DFT results

In$_{2}$Ni$_{6}$N [Fm$\bar{3}$m] was studied in HSE06, where its incompressibility equals 163 GPa.
SnPb$_{3}$Se$_{2}$S$_{2}$ [C2/m] was studied in PET-OMat-S (machine-learned potential), where its incompressibility equals 48 GPa.
CdIn2SiAs3P [Cm] was studied in PBEsol, where its incompressibility equals 64 GPa.
CdRa$_{2}$SeO$_{6}$ [Fm$\bar{3}$m] was studied in PBEsol, where its incompressibility equals 119 GPa.
Within PBEsol, SnCdMg$_{2}$S$_{4}$ [R3m] is found to have an incompressibility of 75 GPa.
AgZrGe$_{2}$ [P4/nmm] was studied in MACE-MPA-0 (machine-learned potential), where its incompressibility equals 125 GPa.
Within PBEsol, CaAu2Al [R-3m] is found to have an incompressibility of 61 GPa.
Within HSE06, Ni$_{8}$MoCr [P4/m] is found to have an incompressibility of 242 GPa.
PtTi$_{6}$Te$_{2}$ [P$\bar{6}$2m] was studied in PBEsol, where its incompressibility equals 136 GPa.
InIrY$_{2}$ [P4/mmm] was studied in PBEsol, where its incompressibility equals 83 GPa.
Within PET-OMAD-S (machine-learned potential), Rh [Fm-3m] is found to have an incompressibility of 275 GPa. As measured, it has a bulk modulus of 280 GPa (fcc, 298 K, annealed).
Al$_{3}$N$_{2}$P [Imm2] was studied in PET-OMat-S (machine-learned potential), where its incompressibility equals 137 GPa.
Co$_{7}$Ge [Fm$\bar{3}$m] was studied in MACE-MPA-0 (machine-learned potential), where its incompressibility equals 199 GPa.
Ca2CdNi2 [Immm] was studied in PBEsol, where its incompressibility equals 63 GPa.
Al2BNP2 [Cm] was studied in MACE-MPA-0 (machine-learned potential), where its incompressibility equals 100 GPa.
Within MACE-MPA-0 (machine-learned potential), ScZrCu4Ga2 [P-6m2] is found to have an incompressibility of 118 GPa.
CoCaNaH$_{6}$ [F$\bar{4}$3m] was studied in LDA, where its incompressibility equals 52 GPa.
Au3PSe4 [Pmn21] was studied in PBEsol, where its incompressibility equals 46 GPa.
Within PBEsol, TlCs$_{3}$Cl$_{4}$ [I4/mmm] is found to have an incompressibility of 16 GPa.
Al$_{2}$NiCo [Cm] was studied in MACE-MPA-0 (machine-learned potential), where its incompressibility equals 157 GPa.
Within SevenNet-0 (machine-learned potential), Ta$_{2}$TiSiC$_{4}$ [P3m1] is found to have an incompressibility of 206 GPa.
Within PBEsol, Au$_{3}$Ag$_{3}$O$_{4}$ [R$\bar{3}$m] is found to have an incompressibility of 60 GPa.
Within MACE-MPA-0 (machine-learned potential), CuTi$_{5}$ [Cmmm] (remark: doubtful: it relaxed to a cell whose proportions differ from the given one's by over 8%) is found to have an incompressibility of 103 GPa.
Within r2SCAN, cubic MgO$_{2}$ is found to have an incompressibility of 146 GPa.